r2SCAN meta-GGA run on amorphous In-Zn mixed oxide with a molar In-to-Zn ratio of 2:1, O atom (bonded to 4 In; 3.00 Å from the defect) at interstitial H (charge -1; as H on metal; nearest metals Zn at 1.7 Å, In at 1.8 Å, Zn at 3.0 Å, In at 3.2 Å and In at 3.3 Å) (remark: not checked against measurements; a learned potential made the glass; usually not the lowest form at this charge; without the cell's charged background, about 0.2 eV higher per unit of positive charge; with the core hole its sign may differ) finished: initial-state O 1s binding-energy shift (relative to its element's mean in the defect-free film) = 0.23 eV, initial-state O 1s binding-energy shift (relative to the same atom without the defect) = 0.08 eV
r2SCAN meta-GGA run on amorphous In-Zn oxide (In:Zn = 1:2), O atom (of a hydroxyl; neighbours Zn at 1.99 Å (which has 4 O), Zn at 2.13 Å (4 O), In at 2.29 Å (6 O); H at 0.989 Å; 0.99 Å from the defect) at interstitial H (charge +1; as a hydroxyl; nearest metals Zn at 2.5 Å, Zn at 2.5 Å, In at 2.7 Å, In at 2.9 Å and Zn at 3.1 Å) (remark: not checked against measurements; a learned potential made the glass; includes a lasting rearrangement of the glass; without the cell's charged background, about 0.2 eV higher per unit of positive charge; with the core hole its sign may differ) finished: initial-state O 1s binding-energy shift (relative to its element's mean in the defect-free film) = 1.17 eV, initial-state O 1s binding-energy shift (relative to the same atom without the defect) = 1.18 eV